First-principles data

vdW-DF-C09 predicts that a neutral P vacancy (site 1 of 4) in Al4P3As (Amm2) (32-atom cell) (remark: doubtful) has a net spin moment of the cell of 0.962 μB.
rMS-RPBEl predicts that neutral P on the As site (PAs) (next to 3 Ga and 1 In) in monoclinic As3Ga2In3P2 (No. 8) (30-atom cell, chemical potentials of the pure elements) (remark: doubtful: it includes the strain energy of another functional's geometry) has a defect formation energy of -0.02 eV.
HSE06 predicts that the (10-10) face of trigonal Mg3Pt2Rh (No. 164) (film 11.4 angstroms in thickness) has a calculated band gap of 0.00 eV.
HSEsol gives a two-dimensional crystal of trigonal I2La2Sn (No. 164) (3L) a calculated smallest direct gap of 0.676 eV.
optB88-vdW predicts that a Mo-for-Hf substitution (MoHf) (site 2 of 2) in rhombohedral C5Hf2WZr2 (No. 160) (substituted fraction x = 1/6) (remark: doubtful: the cells may differ in a second way, such as a distortion that only some of them made, so their differences needn't come from the stated change) has a density of states within about 0.4 eV of the Fermi level of 0.264 states/eV per atom.
PBEsol gives the (110) face of tetragonal BiGaPd2Ti2 (No. 122) (film 6.5 angstroms in thickness) a work function of 4.19 eV.
r²SCAN+rVV10 gives a two-dimensional crystal of monoclinic S4TeZr (No. 10) (3L) an electron affinity of 4.86 eV.
r2SCAN gives a neutral Cu vacancy (13-fold site) in TaCu3 (P4/mmm) (32-atom cell) a mean outward shift of the defect site's first shell of neighbours of -0.035 Å and a largest shift of a host atom of 0.158 Å.
r2SCAN gives an In-for-Sn substitution (InSn) (site 2 of 6) in triclinic Ge4Sn3 (No. 1) (substituted fraction x = 1/12) a density of states within about 0.4 eV of the Fermi level of 0.126 states/eV per atom.
rev-vdW-DF2 gives AlB2-type TaB2 (P6/mmm) a density of states within about 0.4 eV of the Fermi level of 0.338 states/eV per atom.
optB88-vdW predicts that the (11-20) face of hexagonal CoIr3 (No. 187) (film 6.7 angstroms in thickness) has a density of states within about 0.2 eV of the Fermi level of 1.630 states/eV per atom, a spin polarisation near the Fermi level of -11.92 % and a largest spin moment on one atom of 1.710 μB.
r2SCAN predicts that orthorhombic AlGa2N4Sc (No. 40) has an onset of strong absorption (10 per μm) of 4.282 eV, a reflectance at 589 nm of 17.52 %, a refractive index at 589 nm of 2.440, an extinction coefficient at 589 nm of 0.000, a refractive index at 193 nm of 2.623 and an extinction coefficient at 193 nm of 1.850.
HSE06 predicts that LaW8C9 (R3m) (close pair) has a density of states within about 0.4 eV of the Fermi level of 0.227 states/eV per atom.
HSE06+D3 predicts that a sheet of Ga2Se5 (C2/m) (1 layer) has a cleavage energy of 0.19 J/m2.
HSE06 gives the neutral O interstitial (O_i) in triclinic Au8Ca3Sn3 (No. 2) (28-atom cell, chemical potentials of the pure elements) (remark: doubtful: it includes the strain energy of another functional's geometry) a defect formation energy of -1.84 eV.
r2SCAN predicts that the (010) surface of PtGeTe (Pca21) (18.9 Å film) has an electron affinity of 5.00 eV.